Computed values

## KMnGa2As (P4/nmm)
PBE results
magnetization μ_0M (PBE): 0.00 T

## hexagonal CrCl3 (chromium(III) chloride) (P63/mcm)
PBE results
magnetization μ_0M (PBE): 0.00 T

## tetragonal CrMoH2Cl4 (P4/m)
PBE results
magnetization μ_0M (PBE): 0.00 T

## Na4FeBi4As (I4/mmm)
PBE results
magnetization μ_0M (PBE): 0.06 T

## orthorhombic Na3Li2Mn6P6 (Cmm2)
PBE results
magnetization μ_0M (PBE): 0.00 T